Formula	Case	Theory	Remark	Isotropic P-31 hyperfine coupling of the atom with the largest spin density, charge state +1 [MHz]
substitutional P on the Si site with added H near the Si<sub>3</sub>N<sub>4</sub>/Si(001) interface	d<sub>int</sub> = 9.3 Å (in Si, from interface #1)	HSE06	one site in one model; this method missed its lab check	438.3